First-principles data

formula	symmetry	theory	mass per unit volume [g/cm3]	formation energy with respect to competing phases [meV per atom]	cohesive energy [eV atom⁻¹]
orthorhombic In1 N4 P1 Zn2	Pmn2_1, #31	r2SCAN+rVV10	6.04	-25	4.09